Simulation summary

BeAl2SiO6 (space group No. 62) by DFT-r2SCAN => volume 8.0 Å³ per atom
DyFeB4 (space group No. 10) by DFT-r2SCAN => volume 9.5 Å³ per atom
TiMo2C2 (space group P-3m1) by DFT-r2SCAN => volume 11.4 Å³ per atom
BePdSe2 (space group P42/mmc) by DFT-r2SCAN => volume 19.4 Å³ per atom
K7NaNb8O16F16 (space group No. 6) by r²SCANh => volume 15.2 Å³ per atom
Li2Ag4Te3 (space group No. 164) by r²SCAN+D4 => volume 24.1 Å³ per atom
SrY5P2S4 (space group No. 164) by DFT-PBEsol => volume 21.8 Å³ per atom
Cu13Mg3Co4Pt3Rh3O26 (space group No. 146) by r²SCAN+U => volume 11.1 Å³ per atom
CaHfN2 (space group No. 166) by r²SCAN+rVV10 => volume 12.9 Å³ per atom
zinc-blende beryllium telluride by DFT-r2SCAN => volume 22.6 Å³ per atom
SrCd3O4 (space group No. 167) by PBE0 => volume 14.0 Å³ per atom
ZnGa2ON2 (space group No. 156) by DFT-r2SCAN => volume 11.5 Å³ per atom